Simulation summary

r2SCAN+rVV10 with HSE06 band edges run on WSeS on Mo0.25W0.75Se2 (remark: this method failed a lab check: barrier for holes) finished: valence band offset of the bottom layer with respect to the top layer = 0.546 eV
HSE06+SOC run on Al0.8125Ga0.1875Sb/InP0.8125Sb0.1875 on InAs(001) finished: conduction band offset of the second layer with respect to the first layer = -0.954 eV, valence band offset of the first layer with respect to the second layer = 0.315 eV, calculated band gap of the first layer = 1.335 eV, calculated band gap of the second layer = 0.696 eV
r2SCAN+rVV10 run on Cu2HgSiS4(010) with a hafnium disulfide (0001) overlayer finished: ideal work of separation (W_sep) = 0.27 J/m2, minimum atom–atom distance between film and substrate = 2.44 angstrom, interface dipole (ID) = -0.07 eV
r2SCAN run on silicon channel with an amorphous Al0.6Ta0.4O1.16N0.5 dielectric (remark: a learned potential made the glass; this method failed its lab check) finished: density of the dielectric = 5.444 g cm⁻³, ε_inf (insulator) = 3.907
r2SCAN+rVV10 with HSE06 band edges run on R-3m Bi2Se3(0001) on Fm-3m MgO(100) finished: valence band offset of the film with respect to the substrate = 0.81 eV
r2SCAN run on 4H-SiC channel with an amorphous Al0.6Si0.4O1.7 dielectric (remark: a learned potential made the glass) finished: density of the dielectric = 2.423 g cm⁻³, ε_inf (insulator) = 2.313
r2SCAN+rVV10 run on Sr2PdO3(001) with a NdCd(110) overlayer (remark: this method failed a lab check: work of separation) finished: ideal work of separation (W_sep) = 1.42 J/m2
a dielectric-dependent hybrid+SOC run on lanthanum aluminate/strontium titanate heterojunction (substrate: LaAlO3(001)) (remark: this method failed a lab check: barrier for electrons) finished: conduction band offset of the second layer with respect to the first layer = -1.863 eV
a dielectric-dependent hybrid+SOC run on β-Al0.5Ga1.5O3/β-AlGaO3 on β-AlGaO3(001) finished: conduction band offset of the second layer with respect to the first layer = 0.532 eV, calculated band gap of the first layer = 5.659 eV, calculated band gap of the second layer = 6.349 eV
r2SCAN run on PdH on α-Ga2O3(0001) finished: interface energy = 0.91 J/m2
r2SCAN+rVV10 run on zinc oxide (0001)A with an aluminum nitride (0001)B overlayer, lattice match 3 finished: ideal work of adhesion = 4.74 J/m2, d_min across the interface = 1.81 angstrom, interfacial dipole step Δ_dip = 0.05 eV
r2SCAN with hybrid band edges run on ML molybdenum diselenide channel with an amorphous HfxSi1−xO2 (x = 0.7) dielectric (remark: a learned potential made the glass; this method failed its lab check) finished: conduction band offset (insulator relative to the semiconductor) = 1.999 eV, valence band offset (barrier for holes) = 3.102 eV
r2SCAN+rVV10 run on PtTe–ML WSSe (Se side down) interface finished: unrelaxed interfacial cleavage energy = 0.328 J/m2, interfacial spacing = 3.506 angstrom, contact work function = 4.774 eV, sheet-induced vacuum level shift = 0.657 eV
r2SCAN+rVV10 run on ThCu2P2(0001) with a cesium oxide (0001) overlayer finished: ideal work of separation (W_sep) = 0.59 J/m2, minimum atom–atom distance between film and substrate = 3.82 angstrom, interface dipole (ID) = -2.42 eV
r2SCAN+rVV10 with HSE06 band edges run on cesium oxide (10-14) with a boron suboxide (10-11) overlayer finished: valence band offset of the film with respect to the substrate = -0.23 eV, conduction band offset of the film with respect to the substrate = 0.31 eV
r2SCAN with HSE06's opening run on amorphous SiO2/largely crystalline HfO2 with an oxide layer of 75% Ba and 25% Ga (remark: a learned potential made the glass) finished: calculated slab E_g = 4.658 eV
r2SCAN run on silicon channel with an amorphous Al0.5Hf0.5O1.07N0.46 dielectric (remark: a learned potential made the glass; this method failed its lab check) finished: density of the dielectric = 6.771 g cm⁻³, ε_inf (insulator) = 4.158
a dielectric-dependent hybrid+SOC run on yttrium scandate/YGaxLu1−xO3 (x = 0.5) heterojunction (substrate: Na0.5Ag0.5SbO3(001)) (remark: this method failed a lab check: barrier for electrons) finished: conduction band offset of the second layer with respect to the first layer = 0.050 eV
r2SCAN+rVV10 run on CuZn(110) bonded to brookite-type titanium dioxide (110) (remark: this method failed a lab check: a work of adhesion's change between two substrates) finished: separation work = 0.53 J/m2, work of adhesion (capped at twice the metal surface energy) = 0.53 J/m2, contact angle = 132 degrees
r2SCAN with HSE06 band edges run on MoP on Si(110) (remark: this method failed its lab check) finished: n-SBH = 0.33 eV, p-SBH = 0.79 eV
r2SCAN+rVV10 with HSE06 band edges run on trititanium aluminide (0001) on silver selenate (001) (remark: this method failed a lab check: a barrier's change between two metals on one substrate) finished: n-SBH = -0.01 eV, p-SBH = 2.04 eV
r2SCAN with HSE06 band edges run on silicon(111)/Ca3Au interface (remark: this method failed its lab check) finished: n-SBH = 0.28 eV, p-SBH = 0.84 eV
r2SCAN+rVV10 run on niobium(110) bonded to hafnium silicate (101) (remark: this method failed its lab check) finished: separation work = 1.79 J/m2, work of adhesion (capped at twice the metal surface energy) = 1.79 J/m2, contact angle = 106 degrees
r2SCAN+rVV10 with HSE06 band edges run on I4/mmm Bi2O2Se(101) on Pmn21 AgCu2PS4(010) finished: valence band offset of the film with respect to the substrate = 0.38 eV